Computed values

- Al$_{8}$AsPSb$_{6}$ (#38): r2SCAN meta-GGA theoretical band gap 1.04 eV
- SnC (P63mc): WC hole mass (harmonic mean over directions) 0.208 m_e
- GaBP$_{2}$ (#160): DFT-LDA shear modulus (Hill average) 83.26 GPa, Young's modulus (Hill average) 201.5 GPa, elastic constant C11 218.9 GPa, elastic constant C12 54.08 GPa, elastic constant C13 52.89 GPa
- fcc Ni, under uniaxial strain of -1.5% in the [110] direction: DFT (PBEsol) density 9.440 g/cm³, mean distance to the nearest neighbour 2.413 Å, shortest distance from Ni to its first shell of neighbours 2.413 Å, longest distance from Ni to its first shell of neighbours 2.451 Å, mean transverse strain 0.420 %; vs experiment: unstrained Ni (cubic close-packed, Fm-3m): density 8.902 g/cm³ (298 K)